Calculated properties

When a Nb atom (bonded to 5 Cl, and to O of the surface) of intact adsorbed NbCl5 on (-111)-oriented monoclinic HfO2 after surface hydroxylation (2.3 × 10¹⁴ terminal and 2.3 × 10¹⁴ bridging OH groups/cm²) (adsorbed at an areal density of 0.76/nm²) is calculated with HSE06 ΔSCF on r²SCAN+rVV10 geometries (remark: not checked against measurements; a bond of the surface opens; less sure, as electrons probably drifted into a level that the hole pulls down; less sure for a transition metal in a compound), the XPS chemical shift of Nb 3d5/2 vs. Nb bonded to 5 Cl in NbCl5(g) is -1.81 eV.